We ran a learned potential, at 300 K with vibrations, on a structure that the potential relaxed and DFT didn't on Co<sub>6</sub>Fe<sub>4</sub>MnSi in Immm and found that its V(300 K) from an ML potential including phonons is 11.46 A^3/atom.